Calculated properties

- As1 Ca2 Na1 O1 in P4/mmm: MACE-MPA-0+D3(BJ) (machine-learned potential) lowest Γ-point phonon frequency excluding acoustic modes (imaginary reported as negative) 90.10 1/cm